Computed values

| Compound | System | Theory | Remark | Mean ICOHP of the intact back bonds to N before the modification (lifted surface Ga bonded to 1 F of the added atoms) [eV] | Mean ICOHP of the intact back bonds to N after the modification (lifted surface Ga bonded to 1 F of the added atoms) [eV] |
|---|---|---|---|---|---|
| GaN(0001), with OH on three in four of the top Ga atoms and H2O on the rest, after adsorbing 1.9 HF per nm² | 1.05 nm² cell | r²SCAN+rVV10 | a rebuilt layer, which a real surface needn't reach; from a provisional projection; the polar slab has an unscreened field; the starting surface has a lower form | -5.64 | -4.08 |